compound, space group, system, theory, remark, surface energy [J/m2]
δ1-MoN, -, (30-31) facet, DFT (r2SCAN), -, 1.84
BeCdSn2P4, I-4, (121) facet, r2SCAN+rVV10, -, 0.92
Sc3SnN2, P6_3/mmc, (20-21) facet, DFT (r2SCAN), -, 1.43
TaCo3, R-3m, (10-11) facet, DFT (r2SCAN), -, 2.71
Li8PbO6, R-3, (2-1-13) facet, DFT (r2SCAN), -, 0.77
AgZn2AlSe4, I-42m, (001) facet, r2SCAN+rVV10, -, 0.59
Cd2FeSbO6, P2_1/c, (111) facet, DFT (r2SCAN), -, 1.19
DyFe2Al, P-3m1, (01-11) facet, DFT (r2SCAN), -, 1.61
Ca3AgSn3, C2/m, (001) facet, DFT (r2SCAN), -, 0.68
Cu9In11Se20, I-4, (132) facet, r2SCAN+rVV10, may be polar, 0.50
EuYSi4N7, P6_3mc, (10-12) facet, DFT (r2SCAN), may be polar, 2.01
Cd4BeS5, I-4, (132) facet, DFT (r2SCAN), -, 0.49
RbY(TeO3)2, Pnma, (100) surface, DFT (r2SCAN), -, 0.42
NbNi5Cu2, I4/mmm, "(112) facet, NM calculation", DFT (r2SCAN), -, 2.39
Ta6Mo5Ir, Immm, (123) surface, DFT (r2SCAN), -, 2.99
Sc4GaTe, Pnma, (102) facet, DFT (r2SCAN), -, 0.95